Calculated properties

gas-phase reaction Ti(OMe)4 + H2S → Ti(OMe)3(SH) + MeOH by ωB97M(2)//PBE0-D3(BJ) (remark: not checked against measurements; the saddle lies below the separated products; the barrier from the reactants' complex may be much higher) => activation enthalpy at 298 K (one step, from separated reactants) 27.0 kJ/mol
gas-phase dissociative ionization e⁻ + HfH(vinyl)3 → HfH(vinyl)2⁺ + C2H3 + 2 e⁻ by r²SCAN-D4//ωB97X-D3(BJ) (remark: not checked against measurements) => thermochemical threshold energy at 0 K 9.75 eV
Al3Hf [I4/mmm], randomly placed Al vacancies, D022 structure, 6.2 per 100 lattice sites, or 8% of the Al sites by PBEsol => density of states at the Fermi level 0.46 states/(eV atom)
the gas-phase dissociation Ru(allyl)Br⁺ → RuBr⁺ + allyl by ωB97M-V//ωB97X-D3(BJ) (remark: not checked against measurements; a ground state's spin is unsure) => dissociation energy at 0 K 3.21 eV
free-standing (110) slab of polar orthorhombic (Pca21) HfO₂ with 8 cation layers, polar axis c, with 3 × (O added as a peroxide) on each face per 36 Å² cell by r²SCAN+rVV10 (remark: not checked against measurements) => change from the bulk in the spacing between cation layers 1 and 2 (counted from the face with the higher vacuum level) 2.3 %, change from the bulk in the spacing between cation layers 2 and 3 (counted from the face with the higher vacuum level) -1.0 %, change from the bulk in the spacing between cation layers 3 and 4 (counted from the face with the higher vacuum level) 1.8 %, change from the bulk in the spacing between cation layers 4 and 5 (counted from the face with the higher vacuum level) -0.8 %, change from the bulk in the spacing between cation layers 5 and 6 (counted from the face with the higher vacuum level) 0.5 %, change from the bulk in the spacing between cation layers 6 and 7 (counted from the face with the higher vacuum level) -0.2 %
dissociation of adsorbed H₂ into 2 adsorbed H atoms on Al/Co-terminated CoAl(110) by rev-vdW-DF2 (remark: not checked against measurements) => reaction energy (each species adsorbed separately) -1.43 eV
amorphous SiO2, reaction Si-O + CH3OH → Si-OCH3 + H-O of one molecule with one Si-O bond, mean over 3 typical bonds by rev-vdW-DF2 on r²SCAN+rVV10 geometries (remark: the same calculation in r2SCAN+rVV10 missed its lab check on reaction energies; a learned potential made the glass) => reaction energy (from the free gas and the empty glass, negative if favourable) 0.53 eV
Al–Ge co-doped polar o-phase Hf₀.₅Zr₀.₅O₂ (Pca2_1) with Al on 6.25% and Ge on 3.12% of cation sites, compensated by vacancies on 1.56% of O sites, stress-free, one quasi-random Zr15Hf14Al2GeO63 cell, uniform polarization reversal through the tetragonal structure by r²SCAN (remark: the same calculation in r2SCAN+rVV10 missed its lab check; the tetragonal structure is distorted; real films switch at far lower fields) => intrinsic coercive field from the path's steepest slope (forward) 12.8 MV/cm, intrinsic coercive field from the path's steepest slope (backward) 6.2 MV/cm
a free-standing (001) film of 6 cation layers cut from polar orthorhombic (Pca21) Hf0.5Zr0.5O2, polar axis c, Hf and Zr in alternate planes, with 4 H2O taken up on each face per 26 Å² cell, faces named by its polarization as cut by r²SCAN+rVV10 (remark: not checked against measurements) => energy of the crystal that it was cut from relative to the bulk monoclinic (P21/c) phase 39.3 meV per cation
atomic Rh adsorbed on Rh(111) precovered with 23.8 B per nm², 1.01 nm² cell by rev-vdW-DF2 (remark: the surface itself rearranges; the layer rearranges into a lower form than its reference; an adsorbed state may be short-lived; the layer has a lower arrangement that the search missed) => net Bader charge on the adsorbate -0.29 e, work function change on adsorption -0.35 eV, highest harmonic wavenumber of the adsorbate 219 cm-1
adlayer of TiCp on Si-terminated C49-TiSi2(021) (axes a < c < b), 1.36 nm² cell by RPBE//rev-vdW-DF2 (remark: not checked against measurements; lies above a mixture of thinner and denser layers in rev-vdW-DF2) => mean formation energy per adsorbate (3.7 per nm², against Ti(s), CH4(g) and H2(g)) 5.43 eV
COOH* → CO₂* + H* on Mo(321) by rev-vdW-DF2 => O-H distance in the transition state (breaking bond) 1.24 Å, magnitude of the transition state's imaginary frequency (rigid slab) 1353 cm-1, net Bader charge on the adsorbate in the transition state -1.21 e, zero-point correction to the forward barrier -0.20 eV